DFT results

CdGe6Te7 (R3m, no. 160) by HSE06 => calculated energy gap 0.6 eV